Calculated properties

Crystal, Symmetry, Method, n(589 nm) nearly ⊥ ab, Refractive index at 589 nm in a direction 15° from the a axis, RI at 589 nm (vibration direction 19° from b)
triclinic C6H16N2O10Te2V2, P-1, r²SCAN+rVV10 shifted to the HSE06 gap, 1.85, 1.93, 2.00